crystal & space group & system & method & remark & result \\
\hline
Ti$_{2}$AlC & P6$_{3}$/mmc & sodium interstitial defect & RPBE on r2SCAN geometries & not checked against measurements; a structure wasn't relaxed in its final electronic state; it pushes an atom of Al off its site & solution energy (against bulk Na) 3.49 eV \\
unsaturated bond on a Ga atom bonded to three N atoms, close to the interface of Al$_{2}$SiO$_{5}$ on GaN(0001) & - & 0.9 Å into the GaN from interface 1, the Ga face, (0001), of GaN against Al2SiO5, total charge 0, reaction: among the atoms of Ga• + H2, a step that breaks H-H and forms Ga-H & r2SCAN+rVV10 & one path at one site in one model; a more direct path may be much lower; not checked against measurements & forward barrier 0.60 eV \\
B3 aluminium arsenide & - & aluminum vacancy defect, total magnetic moment 2 μB for q = +1 and 3 μB for q = 0, metastable configuration at q = +1 & DD-r2SCAN & the same atoms are lower as another defect; may be a broken-symmetry spin state; the spin is unsure & transition level above valence band (+1/0) 0.16 eV; transition level below conduction band (+1/0) 2.18 eV \\
AlH(CH$_{3}$)$_{2}$I* → Al(CH$_{3}$)$_{2}$I* + H* step on the (101) face of Al/Cu-terminated θ-CuAl$_{2}$ & - & - & RPBE//rev-vdW-DF2 & this method puts whole depositions too far uphill; a bond is so stretched that an adsorbate may be little more than its pieces; an adsorbate has partly split & reaction energy (each species adsorbed separately) 0.00 eV \\
1,3-CHD* → cyclo[CH$_{2}$CHCHCHCHCH]* + H* on the Cu(111) surface & - & chd: 1,3-cyclohexadiene & RPBE//rev-vdW-DF2 & not checked against measurements & reaction energy (each species adsorbed separately) 0.40 eV \\
monoclinic (P21/c) Hf0.5Zr0.5O2 with Sr on 6.25% of the cation sites and W on 6.25% of the cation sites & - & stress-free, one quasi-random Hf14Zr14Sr2W2O64 cell & hybrid DFT (HSE06) & not checked against measurements & mean optical permittivity 4.43 \\
amorphous 5:1:3 indium-gallium-zinc oxide & - & In atom (bonded to 5 O; to 6 O without the defect; 3.08 Å from the defect) at interstitial H (charge +1; as a hydroxyl; nearest metals Zn at 2.3 Å, Zn at 2.4 Å, Zn at 2.6 Å, In at 2.8 Å and Zn at 3.0 Å) & DFT (r2SCAN) & such values missed their lab check, which had only other elements; a learned potential made the glass & quadrupole coupling C_Q of ¹¹⁵In -231 MHz; field-gradient asymmetry η 0.82 \\
hafnon (hafnium(IV) silicate) & - & platinum-for-silicon substitution & r2SCAN with HSE06 band edges & spin-orbit coupling matters here, and is left out; less sure for a partly filled d or f shell; the host's gap may be too narrow & transition level above valence band (+2/+1) 0.68 eV; transition level below conduction band (+2/+1) 6.57 eV; transition level above valence band (+1/0) 1.78 eV; transition level below conduction band (+1/0) 5.46 eV; transition level above valence band (0/-1) 3.31 eV; transition level below conduction band (0/-1) 3.93 eV \\